Q: What does r2SCAN+D3(BJ) give for a neutral S vacancy (site 1 of 7) in Mo2Re2S7Se in Pm (24-atom cell)?
A: The mean outward shift of the defect site's first shell of neighbours is -0.043 Å and the largest shift of a host atom is 0.160 Å.

Task: estimate the r2SCAN meta-GGA result for In substituting for Ag (site 3 of 3) in Ag2Cu in C2/m (1 in 24).
Answer: substitution energy -0.27 eV

Task: estimate the HISS result for the (010) face of Sn₂SrRb₂Se₄ in C2/m, No. 12 (4.2 Å film).
Answer: calculated band gap 1.88 eV

Task: estimate the HSE06 hybrid DFT result for Cd3Zn2SeTe4 in Imm2.
Answer: calculated band gap 1.54 eV

Task: estimate the TM result for a slab model of the (110) surface of SnCsS₃ (about 7 Å thick, with Te for the outermost S).
Answer: ionization energy 5.00 eV

Task: estimate the r2SCAN+D3(BJ)-ATM result for the neutral Cu vacancy (VCu) in CuAg₇ in Cmmm, No. 65 (32-atom cell).
Answer: density of states within about 0.4 eV of the Fermi level 0.247 states/eV per atom

Task: estimate the HSE06 hybrid DFT result for Pt substituting for Pd in Nb6VPd in I4/mmm (1 in 4).
Answer: density of states within about 0.4 eV of the Fermi level 0.762 states/eV per atom

Q: What does r2SCAN+D3(BJ) give for an isolated sheet of ruthenium diselenide (RuSe₂) in C2/m, No. 12 (2 layers)?
A: The electron affinity is 4.46 eV.

Task: estimate the BLYP result for a (001) film of LaIrGe2 (about 9 Å thick, with Ni for the outermost Ir).
Answer: work function 3.26 eV

Q: What does DFT (PBEsol) give for the (100) face of TiZrN in Pmmn, No. 59 (9.5 Å film)?
A: The work function is 2.95 eV.

Q: What does HISS+SOC give for the (010) face of CdAg₂SiS₃Se in Cm, No. 8 (7.8 Å film)?
A: The calculated smallest direct gap is 2.939 eV.

Task: estimate the DFT (PBEsol) result for the (110) face of Cu₄PdMg₅ in P4/mmm, No. 123 (6.6 Å film).
Answer: surface energy 1.14 J/m2

Task: estimate the DFT-LDA result for a slab model of the (0001) surface of Zn₂IrGe (about 8 Å thick (on the ordered crystal's own axes)).
Answer: work function 4.19 eV

Task: estimate the HSE06 hybrid DFT result for a slab model of the (010) surface of Sc₃As₂S (about 8 Å thick).
Answer: density of states within about 0.2 eV of the Fermi level 0.245 states/eV per atom

Task: estimate the r2SCAN+SOC result for La substituting for Hf (15-fold site) in Hf5Si3 in P-31m (1 in 30) (remark: doubtful: it includes the strain energy of another functional's geometry).
Answer: substitution energy 1.55 eV

Q: What does r2SCAN meta-GGA give for a (001) film of NiBiSe (about 9 Å thick)?
A: The density of states within about 0.2 eV of the Fermi level is 0.490 states/eV per atom.